DFT results

With rev-vdW-DF2//r2SCAN+rVV10, we obtain for Hf(OEt)4 adsorbed on amorphous SiO2 with 2.1 OSiMe3 and 2.1 OH per nm² (not dissociated, surface concentration 0.69E14 cm-2) (remark: not checked against measurements; one small patch, and a learned potential made the glass; counts from the monomer, though the vapour can be largely dimers; the surface is metastable, as it has a lower form) an E_slab+ads − E_slab − E_ads,free of -1.05 eV.